Computed values

## Tl24MgHg7Br40 (I-4m2), (112) surface
r²SCAN results
surface energy: 0.13 J/m^2